DFT results

crystal  space group  theory  remark  highest polar longitudinal frequency [cm-1]  experiment
Na2Cu2(P2O7)F2  C2/c  PBEsol+U  -  1210  -
Gd3MnGaS7  P63  r²SCAN and HSE06  -  397  -
zinc-blende cuprous chloride  -  r2SCAN meta-GGA  -  194  zone-centre LO phonon = 207 cm⁻¹ (zincblende)
Na2UF8  I4/mmm  r2SCAN meta-GGA  has imaginary modes  551  -
CaSc2HfO6  R3  r2SCAN meta-GGA  -  705  -
calcite calcium carbonate  -  r2SCAN meta-GGA  -  1560  -
Ba2GeTe4  Ama2  r²SCAN and r²SCAN+rVV10  -  229  -
zirconium molybdate  P-3m1  r²SCAN and r²SCAN+rVV10  -  1017  -
Li5ReO6  C2/m  r2SCAN meta-GGA  -  803  -
cryolite-type Na3ScCl6  -  r2SCAN meta-GGA  -  360  -
thorium orthosilicate  I4_1/amd  r2SCAN meta-GGA  -  1038  -
manganese(II) nitrate  Pa-3  r²SCAN+U and HSE06  -  1476  -
scheelite-type sodium pertechnetate  I4_1/a  r2SCAN meta-GGA  -  966  -
In3GaO6  Ia-3  r2SCAN meta-GGA  -  626  -
BaCuTeO6  P312  r²SCAN and HSE06  -  686  -
anhydrite-type sodium perchlorate  -  r2SCAN meta-GGA  -  1207  -
SrFe3O(PO4)3  P2_1/m  r²SCAN+U and HSE06  -  1234  -
ZnIn4P4S  R3m  r²SCAN and r²SCAN+rVV10  -  366  -
BiAlO3  R3m  r2SCAN meta-GGA  -  694  -
lead(II,IV) oxide  Pbam  r2SCAN meta-GGA  -  518  -
copper(II) hexafluorotitanate  P-1  r²SCAN and HSE06  -  756  -
Cu2CdGeSe2S2  C2  r2SCAN meta-GGA  -  368  -
barium hydroxybromide  Pnma  r2SCAN meta-GGA  -  3789  -
TiSbS3  Pnma  r²SCAN+U+rVV10 and HSE06  -  387  -